Calculated properties

r2SCAN+rVV10 predicts that the hydroxylated MgO(111) surface (13.1 bridging OH per nm²) after substitution of 6.6 OH per nm² with Br (surface area of 0.92 nm² per cell) (remark: a rebuilt layer, which a real surface needn't reach) has a ⟨q_Bader⟩ before modification, surface Mg sites taking up 1 added Br of 1.75 e, a final-state mean Bader charge of surface magnesium bonded to 1 added Br of 1.74 e, a mean interatomic distance, prior to modification, along the Mg–O back bonds that stay intact, for surface Mg binding 1 added Br of 2.072 Å and a dbb(Mg–O), mean over intact back bonds, after modification, surface Mg bonded to 1 added Br of 2.044 Å.